Compound & Space group & System & Method & Result \\
\hline
Cu$_{6}$InSn & P4/nmm & periodic 2/2 multilayer & DFT (PBEsol) & atomic volume 13.7 A^3/atom \\
CrHfCN & Pmma & periodic 2/2 multilayer & DFT (PBEsol) & average distance between C and its 6 nearest neighbours 2.170 angstrom \\